Calculated properties

Ca3MgZn3 (space group C2/m); r2SCAN meta-GGA; ρλ along the worst axis: 21.2 ×10⁻¹⁶ Ω m²